DFT results

Task: estimate the r²SCAN+U result for CrVO3 (R3c) (at 600 K).
Answer: frequency below which heat is carried (50%) 119 cm-1 and frequency below which heat is carried (90%) 277 cm-1

Task: estimate the r²SCAN+U result for ferrous dititanate (C2/c).
Answer: rms displacement at 298 K (Fe, a) 0.083 Å, rms displacement at 298 K (Fe, b) 0.065 Å, rms displacement at 298 K (Fe, c) 0.078 Å, rms displacement at 298 K (Ti, a) 0.066 Å, rms displacement at 298 K (Ti, b) 0.075 Å and rms displacement at 298 K (Ti, c) 0.068 Å

Task: estimate the r²SCAN+rVV10 result for ordered Zr0.5Ti0.5S3 (Pm) (at 300 K).
Answer: cubic forces at classical thermal displacements percent of harmonic 16, four phonon percent of heat carrying phonons scattering 14 and tunnelling percent of conductivity 3

Q: What does r2SCAN meta-GGA give for AgGaSiS4 (I-4)?
A: The mean longitudinal polar phonon is 36 meV.